According to r²SCAN+rVV10 on rev-vdW-DF2 geometries, an ordered monolayer of the carboxylic acid C3H6O2 (R-COOH → RCOO* + H*, R = ethyl, H* on a surface anion) on clean wurtzite ZnO(10-10) (remark: this kind of calculation missed its lab check) has a most favourable monolayer density in terms of energy per molecule (of 2.98, 3.98 and 4.47) of 2.98 molecules/nm². At the optB88-vdW on rev-vdW-DF2 geometries level, an ordered monolayer of the thiol C11H22S (R-SH → RS* + ½ H2, R = undec-10-enyl) on clean Co(0001) (remark: this kind of calculation missed its lab check) shows a most favourable monolayer density in terms of energy per molecule (of 3.81, 4.76 and 5.44) of 4.76 molecules/nm². At the rev-vdW-DF2 level, an ordered monolayer of the thiol C11H22S (R-SH → RS* + ½ H2, R = undec-10-enyl) on clean Ta(110) (remark: this kind of calculation missed its lab check) shows a most favourable monolayer density in terms of energy per molecule (of 3.72, 4.35 and 5.21) of 3.72 molecules/nm². At the BEEF-vdW on rev-vdW-DF2 geometries level, an ordered monolayer of the alkyne C12H5F17 (R-C≡CH → RCC* + ½ H2, R = 1H,1H,2H,2H-perfluorodecyl) on clean Ni(111) (remark: this kind of calculation missed its lab check) shows a most favourable monolayer density in terms of energy per molecule (of 2.4, 2.75 and 3.21) of 2.75 molecules/nm². At the rev-vdW-DF2 level, an ordered monolayer of the carboxylic acid C7H6O2 (R-COOH → RCOO* + ½ H2, R = phenyl) on bare NiAl(110) (remark: this kind of calculation missed its lab check) shows a grafting density σ with the lower energy per molecule (tested at 3.46 and 4.33) of 4.33 molecules/nm². At the BEEF-vdW on rev-vdW-DF2 geometries level, an ordered monolayer of the aminosilane C10H12F5NSi (O-H* + R-SiMe2(NMe2) → O-SiMe2R* + HNMe2, R = pentafluorophenyl) on α-Al2O3(0001) hydroxylated to 15.3 bridge-bonded OH per nm² (remark: this kind of calculation missed its lab check; at one density or more, includes a rearrangement of the surface) shows a most favourable monolayer density in terms of energy per molecule (of 2.04, 2.56 and 3.41) of 2.04 molecules/nm². At the rev-vdW-DF2 level, an ordered monolayer of the phosphonic acid C6H2F5O3P (R-PO(OH)2 → RPO3H* + ½ H2, R = pentafluorophenyl) on clean Cu(100) (remark: this kind of calculation missed its lab check) shows a most favourable monolayer density in terms of energy per molecule (of 2.63, 3.16 and 3.94) of 3.94 molecules/nm². At the r²SCAN+rVV10 on rev-vdW-DF2 geometries level, an ordered monolayer of the carboxylic acid C7H5F9O2 (R-COOH → RCOO* + ½ H2, R = 1H,1H,2H,2H-perfluorohexyl) on bare W(110) (remark: this kind of calculation missed its lab check; at one density or more, a carboxylate has bent over, and binds through its carbon too) shows a most favourable monolayer density in terms of energy per molecule (of 2.36, 2.83 and 3.54) of 2.36 molecules/nm². According to optB88-vdW on rev-vdW-DF2 geometries, an ordered monolayer of the thiol C6H5F9S (R-SH → RS* + ½ H2, R = 1H,1H,2H,2H-perfluorohexyl) on bare Au(111) (remark: this kind of calculation missed its lab check; without the metal adatoms that real thiolates bind; without the herringbone reconstruction) has a most favourable monolayer density in terms of energy per molecule (of 2.29, 2.75 and 3.43) of 2.29 molecules/nm². According to r²SCAN+rVV10 on rev-vdW-DF2 geometries, an ordered monolayer of the amine C6H7N (R-NH2 → RNH2*, R = phenyl) on pristine (0001) surface of hexagonal La2O3 (remark: this kind of calculation missed its lab check) has a most favourable monolayer density in terms of energy per molecule (of 2.99, 3.74 and 4.99) of 2.99 molecules/nm². According to BEEF-vdW on rev-vdW-DF2 geometries, an ordered monolayer of the alkyne C6H10 (R-C≡CH → RCC* + ½ H2, R = butyl) on clean Ag(111) (remark: this kind of calculation missed its lab check) has a most favourable monolayer density in terms of energy per molecule (of 3.97, 4.63 and 5.56) of 5.56 molecules/nm². At the BEEF-vdW on rev-vdW-DF2 geometries level, an ordered monolayer of the thiol C11H25NS (R-SH → RS* + ½ H2, R = 11-aminoundecyl) on clean RuAl(110) (remark: this kind of calculation missed its lab check; r2SCAN+rVV10's magnetism here may be an artefact) shows a most favourable monolayer density in terms of energy per molecule (of 3.19, 3.99 and 5.32) of 3.99 molecules/nm².